{"compound": "GeTe (germanium telluride)", "space_group": "R3m", "system": "polar rhombohedral structure, in uniaxial strain normal to (10-10), lateral lattice held", "method": "RPBE", "remark": "not checked against measurements; the functionals may not fail in the same way; the crystal gives way abruptly", "ideal strength in uniaxial strain (first peak of the true stress) [GPa]": 1.65, "engineering tensile strain at the peak stress [%]": 3.4}
{"compound": "BAs (boron arsenide)", "space_group": "F-43m", "system": "uniaxial deformation normal to the (100) planes, Poisson effect suppressed", "method": "PBEsol", "remark": "not checked against measurements", "ideal strength in uniaxial strain (first peak of the true stress) [GPa]": 49.6, "engineering tensile strain at the peak stress [%]": 33}